DFT results

Formula, Symmetry, Case, Method, Result
BaSr2Pt3H12, C2/c, -, r2SCAN+rVV10, volumetric mass density 6.66 g/cc; E_compound − E_competing phases 5 meV/atom; energy of cohesion 3.54 eV/atom
MgHgCd2Se4, I-42m, -, r2SCAN+rVV10, volume 27.9 Å³/atom
Li16Cu5Al11, F-43m, "wavelength: 633, thickness: 10", "PBEsol, from the optical spectrum", free-carrier plasma energy 5.92 eV
tristrontium diphosphide, I-42d, -, r2SCAN+rVV10, magnetic moment per atom 0.00 μB per atom